Calculated properties

At the vdW-DF2 level, zinc-blende GaSb (F-43m) (+4.5% shear strain between [110] and [001]) shows an energy relative to the unstrained structure of 5.208 meV per atom and a σ_shear of 1.110 GPa.
At the PET-OMat-S (machine-learned potential) level, CaCr₄MnSe₈ (No. 216) (-0.5% uniaxial strain along [111]) shows an energy relative to the unstrained structure of 0.058 meV per atom and a uniaxial stress σ (positive in tension) of -0.204 GPa.
At the DFT-r2SCAN level, chalcopyrite CuGaSe₂ (+0.8% uniaxial strain along [100]) shows an energy relative to the unstrained structure of 0.240 meV per atom and a uniaxial stress σ (positive in tension) of 0.446 GPa.
At the DFT-PBEsol level, Al₂As₂InN (No. 156) (-1.5% biaxial strain in the (0001) plane) shows an energy relative to the unstrained structure of 5.065 meV per atom and a ⟨σ∥⟩ (tension positive) of -2.697 GPa.
At the SevenNet-0 (machine-learned potential) level, ordered MgS₀.₈Te₀.₂ (No. 119) (+2.25% biaxial strain in the (001) plane) shows an energy relative to the unstrained structure of 3.755 meV per atom and a ⟨σ∥⟩ (tension positive) of 1.009 GPa.
According to DFT-r2SCAN, ordered AlP₀.₇₅As₀.₂₅ (No. 115) (+0.8% uniaxial strain along [100]) has an energy relative to the unstrained structure of 0.549 meV per atom and a uniaxial stress σ (positive in tension) of 1.047 GPa.
At the DFT-r2SCAN level, GeSiSn (No. 12) (-0.8% biaxial strain in the (100) plane) shows an energy relative to the unstrained structure of 1.527 meV per atom and a ⟨σ∥⟩ (tension positive) of -1.216 GPa.
At the DFT-r2SCAN level, AlInN₄Sc₂ (No. 166) (+1.5% biaxial strain in the (0001) plane, other dimensions held) shows an energy relative to the unstrained structure of 7.811 meV per atom and a ⟨σ∥⟩ (tension positive) of 7.783 GPa.
According to OFR2, AlB₂GaN₄ (No. 38) (+1.6% biaxial strain in the (001) plane) has an energy relative to the unstrained structure of 5.707 meV per atom and a ⟨σ∥⟩ (tension positive) of 7.049 GPa.
At the DFT-r2SCAN level, MgSc2GeO6 (P-3m1) (+1.6% biaxial strain in the (0001) plane, other dimensions held) (remark: doubtful) shows an energy relative to the unstrained structure of 5.643 meV per atom.
According to DFT-PBEsol, hexagonal CdTe (+2% biaxial strain in the (11-20) plane) has an energy relative to the unstrained structure of 5.346 meV per atom and a ⟨σ∥⟩ (tension positive) of 1.260 GPa.
According to PET-OMat-S (machine-learned potential), Pb2MgSSe2 (Imm2) (+0.75% uniaxial strain along [100]) has an energy relative to the unstrained structure of 0.285 meV per atom and a uniaxial stress σ (positive in tension) of 0.469 GPa.
According to MACE-MPA-0 (machine-learned potential), Au₄Ti (No. 87) (-0.75% uniaxial strain along [100]) has an energy relative to the unstrained structure of 0.243 meV per atom and a uniaxial stress σ (positive in tension) of -0.591 GPa.
At the GFN1-xTB (tight binding) level, MoS₃SeW (No. 156) (+2.4% uniaxial strain along [0001]) (remark: doubtful: it relaxed to a cell whose proportions differ from the given one's by over 8%) shows an energy relative to the unstrained structure of 2.391 meV per atom and a uniaxial stress σ (positive in tension) of 1.673 GPa.
According to DFT-r2SCAN, BeGe₂MgP₄ (No. 82) (-3.6% biaxial strain in the (001) plane) has an energy relative to the unstrained structure of 21.91 meV per atom and a ⟨σ∥⟩ (tension positive) of -5.187 GPa.
At the DFT-PBEsol level, SC16 AsGa (+1.5% biaxial strain in the (111) plane) shows an energy relative to the unstrained structure of 3.944 meV per atom and a ⟨σ∥⟩ (tension positive) of 2.017 GPa.
At the PET-OMAD-S (machine-learned potential) level, Hg4Zn2S3Se3 (P3m1) (-2.25% biaxial strain in the (0001) plane, other dimensions held) shows an energy relative to the unstrained structure of 9.964 meV per atom and a ⟨σ∥⟩ (tension positive) of -3.002 GPa.
At the DFT-r2SCAN level, 4H-Ag (No. 194) (+2% biaxial strain in the (0001) plane, other dimensions held) (remark: doubtful) shows an energy relative to the unstrained structure of 9.260 meV per atom.
At the DFT-PBEsol level, O₂Sr (No. 63) (+2% biaxial strain in the (001) plane, other dimensions held) shows an energy relative to the unstrained structure of 5.804 meV per atom and a ⟨σ∥⟩ (tension positive) of 2.553 GPa.
According to DFT-r2SCAN, zinc blende BeSe (-1.6% biaxial strain in the (110) plane) has an energy relative to the unstrained structure of 5.309 meV per atom and a ⟨σ∥⟩ (tension positive) of -3.070 GPa.
According to BLYP, Cd₃Mg₂S₄Se (No. 44) (+0.75% biaxial strain in the (001) plane) has an energy relative to the unstrained structure of 0.334 meV per atom and a ⟨σ∥⟩ (tension positive) of 0.356 GPa.
According to MACE-MPA-0 (machine-learned potential), AlB2 (P6/mmm) (+0.5% uniaxial strain along [0001]) has an energy relative to the unstrained structure of 0.177 meV per atom and a uniaxial stress σ (positive in tension) of 1.371 GPa.
At the DFT-r2SCAN level, Sr2GeO4 (I4/mmm) (+1.5% biaxial strain in the (001) plane, other dimensions held) shows an energy relative to the unstrained structure of 4.692 meV per atom and a ⟨σ∥⟩ (tension positive) of 4.093 GPa.
At the MACE-MPA-0 (machine-learned potential) level, Ge₃MoSiW (No. 8) (-1% uniaxial strain along [100]) shows an energy relative to the unstrained structure of 1.554 meV per atom and a uniaxial stress σ (positive in tension) of -3.345 GPa.
According to PET-OMat-S (machine-learned potential), As₂Co (No. 14) (-0.5% uniaxial strain along [010]) has an energy relative to the unstrained structure of 0.353 meV per atom and a uniaxial stress σ (positive in tension) of -1.372 GPa.
At the rigid-ion Morse (force field) level, perovskite GdO₃Sc (-1% uniaxial strain along [001]) shows an energy relative to the unstrained structure of 0.800 meV per atom and a uniaxial stress σ (positive in tension) of -1.984 GPa.
At the DFT-PBEsol level, InO₂Rb (No. 166) (+1.5% uniaxial strain along [0001]) shows an energy relative to the unstrained structure of 1.436 meV per atom and a uniaxial stress σ (positive in tension) of 2.275 GPa.
According to DFT-r2SCAN, AlAuS₂ (No. 15) (+0.75% biaxial strain in the (001) plane) has an energy relative to the unstrained structure of 0.874 meV per atom and a ⟨σ∥⟩ (tension positive) of 0.985 GPa.
At the r2SCAN+rVV10 level, CdPb₄STe₄ (No. 166) (+2% uniaxial strain along [1-100]) shows an energy relative to the unstrained structure of 1.777 meV per atom and a uniaxial stress σ (positive in tension) of 0.904 GPa.
According to DFT-r2SCAN, Cd₂S₃Se₂Zn₃ (No. 44) (+2% biaxial strain in the (010) plane) has an energy relative to the unstrained structure of 6.528 meV per atom and a ⟨σ∥⟩ (tension positive) of 2.249 GPa.
At the MACE-MPA-0 (machine-learned potential) level, ordered ZnS₀.₅Se₀.₅ (No. 122) (+1% biaxial strain in the (110) plane) shows an energy relative to the unstrained structure of 1.641 meV per atom and a ⟨σ∥⟩ (tension positive) of 1.189 GPa.
At the DFT-r2SCAN level, monoclinic AlNbO₄ (+1% biaxial strain in the (001) plane) shows an energy relative to the unstrained structure of 2.870 meV per atom and a ⟨σ∥⟩ (tension positive) of 3.845 GPa.